When Zr2CO (Fd-3m) is calculated with r2SCAN meta-GGA (remark: doubtful: it includes the strain energy of another functional's geometry), the ΔH$_{f}$ is -2.03 eV/atom.

When Pb3Se2Te (Immm) (-2.4% uniaxial strain along [010]) is calculated with GFN1-xTB (tight binding), the volume is 26.7 Å^3/atom.

We ran PBE+U on europium gold aluminum germanide (EuAu$_{3}$AlGe$_{6}$) (R$\bar{3}$c) and found that its ΔH$_{f}$ is -0.16 eV/atom.

When RuCuCo intermetallic (Imm2) is calculated with r2SCAN meta-GGA, the net magnetization is 0.97 μB per atom.

We ran revPBE+D3 on magnesium cadmium zinc oxide (MgCdZnO$_{3}$) (P3m1) (+3% uniaxial strain along [0001]) and found that its theoretical E$_{gap}$ is 0.54 eV.

We ran PET-OMat-S (machine-learned potential) on Sc2PbSi (Pmn21) and found that its bulk modulus K is 69 GPa.

We ran MACE-MPA-0+D3(BJ) (machine-learned potential) on ordered Ge$_{1.5}$Si$_{1.5}$N$_{4}$ (Pm) and found that its volume is 11.4 Å^3/atom.

We ran DFT (PBE) on thallium lead copper oxide (Tl$_{2}$Pb$_{2}$CuO$_{6}$) (I4/mmm) (on the lattice of Tl2Ba2CuO6) and found that its mean density of states in a window of roughly ±0.4 eV centred on E$_{F}$ is 0.086 states/eV per atom.

When lithium silver chloride (LiAgCl$_{2}$) (Pmn2$_{1}$) is calculated with DFT (PBEsol), the average electron effective mass is 0.41 mₑ.

We ran DFT (PBE) on AsTaO$_{4}$ (Cmmm) and found that its volume is 12.5 Å^3/atom.

When tetragonal TiPbO$_{3}$ (on the lattice of BaTiO3) is calculated with SCAN, the theoretical E$_{gap}$ is 2.04 eV.

We ran GLLB-SC on Sn$_{2}$Ge$_{3}$SiN$_{8}$ (Pm) and found that its average electron effective mass is 0.24 mₑ.

We ran PBE+D3(BJ) on vanadium tin selenide (VSnSe$_{4}$) (P$\bar{3}$m1) (+2% uniaxial strain along [11-20], other dimensions held) and found that its average nearest-neighbor distance ⟨d$_{NN}$⟩ is 2.610 Å, its min. V–1NN distance is 2.532 Å and its maximum distance from V to its first-shell neighbors is 2.562 Å.

When ordered Ge$_{0.5}$Si$_{0.5}$O$_{2}$ (C2) (at 4 GPa) is calculated with PW91 (remark: doubtful), the direction-averaged hole mass m$_{h}$ (harmonic mean) is 3.456 mₑ.

When CdSiNSb (P3m1) (+1.5% uniaxial strain along [1-100], other dimensions held) is calculated with DFT (PBE), the strain energy is 1.648 meV per atom and the stress along the uniaxial loading direction (positive for tension) is 1.682 GPa.

We ran DFT (PBE) on potassium bismuth hafnium oxide (KBiHf$_{2}$O$_{6}$) (Amm2) (remark: doubtful) and found that its average electron effective mass is 1.16 mₑ.

We ran CHGNet 0.3.0 (machine-learned potential) on hexagonal-diamond Ge (P6$_{3}$/mmc) and found that its bulk modulus K is 52 GPa. Measurements on Ge (diamond, Fd-3m) find a bulk modulus of 77.2 GPa (298 K).

When t-ZrO$_{2}$ (at 7.5 GPa) is calculated with DFT (PBEsol), the static ε$_{r}$ is 35.0. In experiments on ZrO2 (tetragonal, P42/nmc) at ambient pressure, the static permittivity is 26 (ceramic, 298 K, at 100 kHz).

When Al$_{4}$P$_{2}$AsSb (Pmm2) is calculated with DFT (PBEsol), the volume is 23.0 Å^3/atom.

When calcium zinc nitride (CaZn$_{2}$N$_{2}$) (P$\bar{3}$m1) (on the lattice of SrZn2N2) is calculated with PET-OMAD-S (machine-learned potential), the lowest zone-center optical phonon frequency (negative if imaginary) is 133.4 cm-1.

We ran DFT-LDA on lead zinc iodide (Pb$_{2}$ZnI$_{6}$) (P3m1) and found that its direction-averaged hole mass m$_{h}$ (harmonic mean) is 0.496 mₑ.

When hafnium zirconium oxide (HfZr$_{2}$O$_{6}$) (P$\bar{3}$m1) is calculated with r2SCAN meta-GGA, the theoretical E$_{gap}$ is 3.95 eV.

We ran PBE+U on FeKP$_{3}$O$_{9}$ (R3) and found that its volume is 16.1 Å^3/atom.

We ran r2SCAN+rVV10 on ordered InSe$_{0.5}$S$_{0.5}$ (P$\bar{6}$m2) and found that its volume is 28.0 Å^3/atom.